Pt2Si (I4/mmm), free-standing 0.77 nm diameter [001] nanowire, 18 atoms per repeat, as Pt12Si6, 300 K, current along the wire by RPBE on rescaled r2SCAN geometries (remark: not checked against measurements; run without spin, though it may be magnetic) => ballistic-limit conductance (chemical potential shift Δμ = -0.2 eV) 0.240 G₀, ballistic-limit conductance (chemical potential shift Δμ = -0.1 eV) 1.79 G₀, ballistic-limit conductance (chemical potential shift Δμ = +0.1 eV) 2.78 G₀, ballistic-limit conductance (chemical potential shift Δμ = +0.2 eV) 1.66 G₀
tetragonal Al3 Ru2 (I4/mmm, no. 139), freestanding nanowire (growth direction [100], diameter 0.92 nm), 15 atoms/cell, cell formula Al9Ru6, 300 K, I ∥ wire axis by RPBE on rescaled r2SCAN geometries (remark: not checked against measurements) => Sharvin conductance 6.28 G₀, ballistic electrical conductance divided by cross-section area 0.720 ×10¹⁵ S/m², Sharvin conductance per unit area relative to the bulk value 1.51, fraction of bulk conductivity at the same constant scattering time 1.13
orthorhombic TiSi (titanium monosilicide) (Pnma, no. 62), freestanding nanowire (growth direction [001], diameter 0.48 nm), 6 atoms/cell, cell formula Ti3Si3, 300 K, I ∥ wire axis by RPBE on rescaled r2SCAN geometries (remark: not checked against measurements; partly reconstructed from the ideal cut; functionals differ widely on its moments; very sensitive to the Fermi level; another spin state competes) => ballistic-limit conductance (chemical potential shift Δμ = +0.2 eV) 1.33 G₀
cubic Al1 Os1 (Pm-3m, no. 221), freestanding nanowire (growth direction [100], diameter 1.17 nm), 24 atoms/cell, cell formula Al12Os12, 300 K, I ∥ wire axis by r2SCAN (remark: not checked against measurements; magnetic here, unlike the bulk, perhaps spuriously; functionals differ widely on its moments) => Sharvin conductance 12.0 G₀, ballistic electrical conductance divided by cross-section area 0.864 ×10¹⁵ S/m², Sharvin conductance per unit area relative to the bulk value 0.687, fraction of bulk conductivity at the same constant scattering time 0.452, relative contribution of the majority spin channel to the total ballistic conductance 48 %
hexagonal Re (rhenium) (P63/mmc, no. 194), freestanding nanowire (growth direction [10-10], diameter 0.56 nm), 8 atoms per unit cell, T = 300 K, transport along the wire axis by PBEsol + non-self-consistent spin-orbit coupling on rescaled r2SCAN geometries (remark: not checked against measurements) => Sharvin conductance 3.78 G₀, ballistic electrical conductance divided by cross-section area 1.20 ×10¹⁵ S/m², Sharvin conductance per unit area relative to the bulk value 1.23, fraction of bulk conductivity at the same constant scattering time 0.701
Al3Zr (I4/mmm), free-standing 0.81 nm diameter [100] nanowire, D023 structure, 12 atoms per repeat, as Al9Zr3, 300 K, current along the wire by PBEsol + non-self-consistent spin-orbit coupling on rescaled r2SCAN geometries (remark: not checked against measurements; functionals differ widely on its moments; its moments gain little, and may vanish with more k-points) => Sharvin conductance 4.63 G₀, ballistic electrical conductance divided by cross-section area 0.698 ×10¹⁵ S/m², Sharvin conductance per unit area relative to the bulk value 1.58, fraction of bulk conductivity at the same constant scattering time 0.732
cubic TaN (tantalum nitride) (Fm-3m, no. 225), freestanding nanowire (growth direction [110], diameter 1.02 nm), 24 atoms/cell, cell formula Ta12N12, 300 K, I ∥ wire axis by PBEsol on rescaled r2SCAN geometries (remark: not checked against measurements) => Sharvin conductance 4.70 G₀, ballistic electrical conductance divided by cross-section area 0.448 ×10¹⁵ S/m², Sharvin conductance per unit area relative to the bulk value 0.269, fraction of bulk conductivity at the same constant scattering time 0.149, relative contribution of the majority spin channel to the total ballistic conductance 59 %
tetragonal Al3Ti (titanium trialuminide) (I4/mmm, no. 139), freestanding nanowire (growth direction [110], diameter 0.94 nm), D0₂₂ structure, 24 atoms per repeat, Al18Ti6, 300 K, current along the wire axis by r2SCAN (remark: not checked against measurements; magnetic here, unlike the bulk, perhaps spuriously; another spin state competes) => Sharvin conductance 2.39 G₀, ballistic electrical conductance divided by cross-section area 0.267 ×10¹⁵ S/m², Sharvin conductance per unit area relative to the bulk value 0.541, fraction of bulk conductivity at the same constant scattering time 0.381, relative contribution of the majority spin channel to the total ballistic conductance 35 %
cubic AuAl2 (purple plague) (Fm-3m, no. 225), freestanding nanowire (growth direction [110], diameter 1.07 nm), 21 atoms/cell, cell formula Al14Au7, 300 K, I ∥ wire axis by PBEsol + non-self-consistent spin-orbit coupling on rescaled r2SCAN geometries (remark: not checked against measurements; partly reconstructed from the ideal cut) => Sharvin conductance 6.34 G₀, ballistic electrical conductance divided by cross-section area 0.552 ×10¹⁵ S/m², Sharvin conductance per unit area relative to the bulk value 0.829, fraction of bulk conductivity at the same constant scattering time 0.516
hexagonal Ti (titanium) (P63/mmc, no. 194), freestanding nanowire (growth direction [0001], diameter 0.58 nm), 7 atoms per unit cell, T = 300 K, transport along the wire axis by r2SCAN (remark: not checked against measurements; partly reconstructed from the ideal cut; a lower magnetic state may have been missed; magnetic here, unlike the bulk, perhaps spuriously; gapped, so only thermal carriers conduct and the value is very unsure) => Sharvin conductance 0.0910 G₀, ballistic electrical conductance divided by cross-section area 0.0270 ×10¹⁵ S/m², Sharvin conductance per unit area relative to the bulk value 0.0394, fraction of bulk conductivity at the same constant scattering time 0.0127
orthorhombic Ru2 Si1 (Pnma, no. 62), freestanding nanowire (growth direction [010], diameter 0.79 nm), 15 atoms/cell, cell formula Ru10Si5, 300 K, I ∥ wire axis by RPBE on rescaled r2SCAN geometries (remark: not checked against measurements; functionals differ widely on its moments; very sensitive to the Fermi level) => ballistic-limit conductance (chemical potential shift Δμ = -0.2 eV) 3.92 G₀, ballistic-limit conductance (chemical potential shift Δμ = -0.1 eV) 4.30 G₀, ballistic-limit conductance (chemical potential shift Δμ = +0.1 eV) 3.30 G₀, ballistic-limit conductance (chemical potential shift Δμ = +0.2 eV) 3.36 G₀
cubic Ni (nickel) (Fm-3m, no. 225), freestanding nanowire (growth direction [110], diameter 0.99 nm), 18 atoms per unit cell, T = 300 K, transport along the wire axis by r2SCAN on rescaled PBEsol geometries (remark: not checked against measurements) => Sharvin conductance 14.5 G₀, ballistic electrical conductance divided by cross-section area 1.46 ×10¹⁵ S/m², Sharvin conductance per unit area relative to the bulk value 0.862, fraction of bulk conductivity at the same constant scattering time 0.937, relative contribution of the majority spin channel to the total ballistic conductance 41 %